Simulation summary

Calculations on InAlSiS (Cc) with DFT (LDA) (remark: doubtful: it includes the strain energy of another functional's geometry) yield an energy relative to the composition-weighted average of Al$_{2}$SiS and In$_{2}$SiS in their I$\bar{4}$2d forms of -9.242 meV/atom.